Co<sub>2</sub>Pd [P6<sub>3</sub>/mmc, hexagonal] / DFT (PBE) / net magnetic moment μ 1.3 μB per atom